melt-quenched amorphous InGaZnO₄ (quench rate 3 K/ps), O atom (bonded to 1 In, 1 Ga and 2 Zn; 2.65 Å from the defect) at an O vacancy holding one H (charge -1; as H on metal; the missing O was bonded to 2 Ga and 1 Zn; nearest metals Zn at 1.4 Å, Ga at 1.4 Å, Ga at 2.0 Å, Zn at 3.4 Å and Zn at 3.7 Å) by DFT-r2SCAN (remark: such values missed their lab check; a learned potential made the glass; it may ionize in a larger cell; metals trap two of the electrons, and in HSE06 such forms are almost never as stable as charge +1) => NQCC C_Q for ¹⁷O -3.54 MHz, quadrupolar asymmetry parameter ηQ 0.56